Computed values

compound  case  method  remark  E(top layer) − E(layer 6) [eV]  segregation energy from the 6th to the 2nd atomic layer, negative if favorable [eV]  E_seg (layer 6 → layer 3), negative if favorable [eV]  layer-6-to-layer-4 segregation energy, negative values favour segregation [eV]
clean InSb(110)  neutral Ga atom on In's site, 1.80 nm² cell  ωB97M-V//r2SCAN+rVV10  r2SCAN+rVV10 missed its lab check  0.00  -0.01  -0.01  0.00